First-principles data

crystal; case; theory; remark; energy change on moving the solute from its most stable site in bulk Ru to this site (negative if bound) [eV]
interstitial C at the asymmetric 53° (12 -10 -2 3)/(-4 -6 10 13) grain boundary in hcp Ru; site ranked 90 of 123 from the most stable by a learned potential, 0.77 solute atoms per nm²; DFT (PBEsol); not checked against measurements; -0.15